Simulation summary

amorphous HfO2 with F (rearranged, 1.7 O replaced per nm², 2 F added per O removed) (surface unit cell of 1.20 nm²) was studied in r2SCAN+rVV10 (remark: a rebuilt layer, which a real surface needn't reach; one patch of a glass that a learned potential made), where its mean Bader charge per added fluorine atom bonded to 2 Hf equals -0.77 e and its d(F-Hf), mean for added F bonded to 2 Hf equals 2.123 Å.
Within r2SCAN meta-GGA, an O atom (bonded to 1 In, 1 Ga and 1 Zn; 2.60 Å from the defect) at interstitial H (charge +1; as a hydroxyl; nearest metals Ga at 2.6 Å, Ga at 2.6 Å, In at 2.7 Å, Zn at 2.8 Å and Ga at 2.8 Å) in amorphous multicomponent oxide with In, Ga and Zn cations in a mole ratio of 2:3:1 (remark: such values missed their lab check; a learned potential made the glass; includes a lasting rearrangement of the glass) is found to have a ¹⁷O QCC (C_Q) of 4.12 MHz and an electric field gradient asymmetry parameter of 0.18.
An F atom (bonded to W, and to Co of the surface; F-W 1.99 Å, F-surface Co 2.09 Å; one of 2 alike) of intact adsorbed WF6 on bare Co(0001) slab (surface coverage 1.19 nm⁻²) was studied in r2SCAN+rVV10 (remark: partly dissociated, with a bond stretched by over 18%), where its height h above the top non-H atom of the adsorbate-free slab equals 2.1 Å.
Within RPBE//r2SCAN+rVV10, the etch step (*O)Si(OH)3 + H2O(g) + H2O(g) → *OH + H2O(g) + Si(OH)4(g) (H2O breaking the last Si-O back bond, with a second H2O as the proton's relay; once the site has reacted with 2 H2O) on a-SiO2 slab carrying 1.4 free OH per nm² of surface (Si site with initial Si-O bond lengths of 1.62, 1.63, 1.63 and 1.64 Å, cleavage of the 1.64 Å bond, 1.45 nm² surface cell) (remark: not checked against measurements; one patch of a glass that a learned potential made; one site of one small amorphous model; the surface is metastable, as it has a lower form) is found to have an energy change on co-adsorbing the two unreacted molecules (negative means bound) of -1.21 eV, a ΣE(isolated products) − ΣE(isolated reactants) of 0.34 eV, a ΔE_rxn (separated reactants → separated products, best site found) of 0.17 eV, an adsorbed product complex energy with respect to the isolated reactants of -0.26 eV and an energy to remove the two co-adsorbed product molecules to the gas phase of 0.61 eV.